Q: What does AM05 give for Sr2RuGa6 (P-3)?
A: The density of states within about 0.4 eV of the Fermi level is 0.445 states/eV per atom.

Task: estimate the DFT (PBEsol) result for InGa₃N₂As₂(112̄0) (No. 156) (3.6 Å thin film).
Answer: mean distance to the nearest neighbour 2.072 Å, distance between the film's outermost nuclei 3.018 Å and shortest distance between two atoms 1.837 Å

Task: estimate the DFT (r2SCAN) result for HfAgCuIn(110) (No. 216) (13.8 Å thin film) (remark: doubtful: the cells may differ in a second way, such as a distortion that only some of them made, so their differences needn't come from the stated change).
Answer: work function 4.28 eV

Task: estimate the DFT (r2SCAN) result for YPtGa₂Al₄ (No. 123).
Answer: lattice constant a 4.173 Å, lattice constant c 8.334 Å, density 6.080 g/cm³, mean distance to the nearest neighbour 2.578 Å and mean distance from Pt to its 8 nearest neighbours 2.527 Å

Task: estimate the DFT (r2SCAN) result for CaRuFeP₂ (No. 119).
Answer: lattice constant a 3.929 Å and lattice constant c 9.907 Å

Task: estimate the BEEF-vdW result for Y3HfNi8 (R3m).
Answer: density of states within about 0.4 eV of the Fermi level 0.688 states/eV per atom

Q: What does rVV10 give for a sheet of SbP (No. 160) (N = 2 layers) (remark: doubtful: so small a gap may close between the k-points)?
A: The calculated band gap is 0.10 eV.

Task: estimate the DFT (r2SCAN) result for a neutral Be interstitial in BeO (P63/m) (36-atom cell, Be-rich).
Answer: defect formation energy 2.70 eV